crystal, system, theory, remark, result
fluorinated m-HfO2(-111) at a coverage of 18.3 F atoms nm⁻², "C atom (bonded to 2 H, C and S) of intact adsorbed BuSH, coverage 0.76 per nm²", HSE06 ΔSCF on r2SCAN+rVV10 geometries, "not checked against measurements; the surface is metastable, as it has a lower form; a bond of the surface opens", "core-level C 1s binding-energy shift (relative to C bonded to 2 H, C and S in gaseous BuSH) 0.01 eV"
low-cristobalite SiO2 (101) facet terminated by single silanols at 4.9/nm², "C atom (in C6H18BiClSbSi2; bonded to 3 H and Si; one of 6 alike) of the adsorbed product of the step O-BiCl2* + Sb(SiMe3)3 → O-BiCl(Sb(SiMe3)2)* + SiMe3Cl (earlier: BiCl3 binds at O-H and loses Cl as HCl), coverage 0.61 per nm²", HSE06 ΔSCF on r2SCAN+rVV10 geometries, "not checked against measurements; the product may have lower forms; less sure, as electrons probably drifted into a level that the hole pulls down", core-level C 1s binding-energy shift (relative to C bonded to 3 H and Si in gaseous Sb(SiMe3)3) -0.08 eV